slab model of the orthorhombic Pca21 Hf₀.₅Zr₀.₅O₂ (001) surface (free-standing, 6 cation layers), polar axis c, Hf and Zr in alternate planes, 1×2 cell, with 2 × (OH⁻ added on the positive face and H⁺ added on the negative face), doped with 1 La for Hf and 1 interstitial H per 53 Å² cell, dopants in the middle layers by LDA on r2SCAN+rVV10 geometries (remark: not checked against measurements; includes a lasting rearrangement of the host; sensitive to the arrangement of H; its sign can depend on which middle layer the dopants took) -> change in E_vac(positive polar face) − E_vac(negative polar face) due to doping -0.99 eV